First-principles data

O$_{2}$Ti (space group Fd$\bar{3}$m), biaxially strained by +2.25% in the (001) plane by hybrid DFT (HSE06) => theoretical E$_{g}$^dir 4.901 eV [observed: unstrained O2Ti (anatase, I41/amd): smallest direct gap = 3.5 eV]
cubic O$_{3}$SrV, ferromagnetic by LDA (VWN) (remark: doubtful) => total magnetic moment per atom 0.00 μ_B/atom
HfNb3Se5O3 (space group Pmm2) by DFT (PBE) => DOS near E$_{F}$ (about ±0.4 eV) 0.331 states/eV per atom
NbMoO5 (space group Amm2), -0.75% biaxial strain in the (001) plane by DFT (PBEsol) => average volume per atom 13.3 A^3/atom